When Ca/Si co-substituted wurtzite GaN with cation-site fractions of 16.7% Ca and 16.7% Si ((0001) film, biaxial strain ε = +2%, one quasi-random cation arrangement in a Ga32Ca8Si8N48 cell) is calculated with r2SCAN+rVV10, the effective CN of Ga is 3.8, the mean bond length at Ga sites is 1.960 Å, the effective CN of Ca is 4.1, the mean bond length at Ca sites is 2.284 Å, the effective CN of Si is 3.8 and the mean bond length at Si sites is 1.786 Å. When vacancy-compensated Mg-substituted B1-GaN (dopant cation fraction 12.5%, 4.17% of N sites empty) (zero stress, one Ga42Mg6N46 special quasirandom structure (SQS)) is calculated with r2SCAN+rVV10, the effective CN of Ga is 5.5, the mean bond length at Ga sites is 2.086 Å, the effective CN of Mg is 5.8, the mean bond length at Mg sites is 2.193 Å, the effective CN of N is 5.7 and the mean bond length at N sites is 2.095 Å. When wurtzite Ga0.75Sc0.25N doped with 4.17% In on the cation sites (zero stress, one Ga34Sc12In2N48 special quasirandom structure (SQS)) is calculated with r2SCAN+rVV10, the effective CN of Ga is 4.0, the mean bond length at Ga sites is 1.956 Å, the effective CN of Sc is 4.0, the mean bond length at Sc sites is 2.078 Å, the effective CN of In is 4.0 and the mean bond length at In sites is 2.127 Å. When wurtzite GaN with B on 4.17% of the cation sites ((0001) film at -1% biaxial strain, one quasi-random Ga46B2N48 cell) is calculated with r2SCAN+rVV10, the effective CN of Ga is 4.0, the mean bond length at Ga sites is 1.931 Å, the effective CN of B is 4.0, the mean bond length at B sites is 1.647 Å, the effective CN of N is 3.8 and the mean bond length at N sites is 1.906 Å. When antipolar Pbca Hf0.5Zr0.5O2 co-doped with 3.12% Y and 3.12% Ga on the cation sublattice and charge-compensated by 1.56% vacancies on the O sublattice (zero stress, one Hf15Zr15YGaO63 special quasirandom structure (SQS)) is calculated with r2SCAN+rVV10, the effective CN of Ga is 4.9, the mean bond length at Ga sites is 1.971 Å, the effective CN of O is 3.4 and the mean bond length at O sites is 2.134 Å. We ran r2SCAN+rVV10 on monoclinic P21/c Hf0.5Zr0.5O2 with 6.25% cation-site Ga doping and 1.56% of O sites vacant for charge compensation (film constrained in plane to the (001) net of the polar phase, biaxially strained by +3%, own lowest-energy orientation, alloy modeled by one Hf15Zr15Ga2O63 SQS) and found that its effective CN of Ga is 4.9, its mean bond length at Ga sites is 1.975 Å, its effective CN of Hf is 6.5, its mean bond length at Hf sites is 2.127 Å, its effective CN of Zr is 6.4 and its mean bond length at Zr sites is 2.135 Å. When wurtzite GaN with Li on 4.17% of the cation sites and Ti on 8.33% of the cation sites (stress-free, one quasi-random Ga42Ti4Li2N48 cell) is calculated with r2SCAN+rVV10, the effective CN of Ga is 4.0, the mean bond length at Ga sites is 1.944 Å, the effective CN of Ti is 4.0, the mean bond length at Ti sites is 1.923 Å, the effective CN of Li is 3.8 and the mean bond length at Li sites is 2.017 Å. We ran r2SCAN+rVV10 on cubic rocksalt (B1) GaN with 8.33% indium substitution on the cation sublattice (zero stress, one Ga44In4N48 special quasirandom structure (SQS)) and found that its effective CN of Ga is 5.9, its mean bond length at Ga sites is 2.114 Å, its effective CN of In is 6.0, its mean bond length at In sites is 2.225 Å, its effective CN of N is 5.9 and its mean bond length at N sites is 2.121 Å. When tetragonal (P42/nmc) Hf0.5Zr0.5O2 co-doped with Y on 6.25% and Ga on 6.25% of the cation sites, with compensating vacancies on 3.12% of the O sites (zero stress, one Hf14Zr14Y2Ga2O62 special quasirandom structure (SQS)) is calculated with r2SCAN+rVV10, the effective CN of Ga is 4.0, the mean bond length at Ga sites is 1.890 Å, the effective CN of O is 3.2 and the mean bond length at O sites is 2.128 Å. We ran r2SCAN+rVV10 on cubic rocksalt (B1) Ga0.75Sc0.25N with 2.08% lanthanum substitution on the cation sublattice (zero stress, one Ga35Sc12LaN48 special quasirandom structure (SQS)) and found that its effective CN of Ga is 5.8, its mean bond length at Ga sites is 2.127 Å, its effective CN of Sc is 5.9, its mean bond length at Sc sites is 2.198 Å, its effective CN of La is 5.9 and its mean bond length at La sites is 2.356 Å. We ran r2SCAN+rVV10 on wurtzite GaN with Y on 16.7% of the cation sites ((0001) film at -2% biaxial strain, one quasi-random Ga40Y8N48 cell) and found that its effective CN of Ga is 4.0, its mean bond length at Ga sites is 1.943 Å, its effective CN of Y is 4.0, its mean bond length at Y sites is 2.196 Å, its effective CN of N is 3.8 and its mean bond length at N sites is 1.961 Å. We ran r2SCAN+rVV10 on ZB GaN:Mg,O (8.33% of cations replaced by Mg, 8.33% of anions by O) (zero stress, one Ga44Mg4N44O4 special quasirandom structure (SQS)) and found that its effective CN of Ga is 4.0, its mean bond length at Ga sites is 1.942 Å, its effective CN of Mg is 4.0, its mean bond length at Mg sites is 2.020 Å, its effective CN of O is 4.0 and its mean bond length at O sites is 1.991 Å. We ran r2SCAN+rVV10 on Li/Zr co-substituted wurtzite GaN with cation-site fractions of 4.17% Li and 8.33% Zr (zero stress, one Ga42Zr4Li2N48 special quasirandom structure (SQS)) and found that its effective CN of Ga is 4.0, its mean bond length at Ga sites is 1.948 Å, its effective CN of Zr is 4.0, its mean bond length at Zr sites is 2.057 Å, its effective CN of Li is 3.9 and its mean bond length at Li sites is 2.037 Å. When rock salt GaN with Zn on 8.33% of the cation sites and Si on 8.33% of the cation sites (stress-free, one quasi-random Ga40Zn4Si4N48 cell) is calculated with r2SCAN+rVV10, the effective CN of Ga is 5.9, the mean bond length at Ga sites is 2.098 Å, the effective CN of Si is 6.0, the mean bond length at Si sites is 1.951 Å, the effective CN of Zn is 5.9 and the mean bond length at Zn sites is 2.176 Å. When cubic rocksalt (B1) Ga0.75Sc0.25N with 4.17% boron substitution on the cation sublattice (zero stress, one Ga34Sc12B2N48 special quasirandom structure (SQS)) is calculated with r2SCAN+rVV10, the effective CN of Ga is 5.5, the mean bond length at Ga sites is 2.105 Å, the effective CN of Sc is 5.8, the mean bond length at Sc sites is 2.193 Å, the effective CN of B is 3.0 and the mean bond length at B sites is 1.495 Å. We ran r2SCAN+rVV10 on rock salt GaN with Zn on 12.5% of the cation sites and Mo on 4.17% of the cation sites (stress-free, one quasi-random Ga40Zn6Mo2N48 cell) and found that its effective CN of Ga is 5.8, its mean bond length at Ga sites is 2.103 Å, its effective CN of Zn is 5.8, its mean bond length at Zn sites is 2.181 Å, its effective CN of Mo is 4.6 and its mean bond length at Mo sites is 1.962 Å.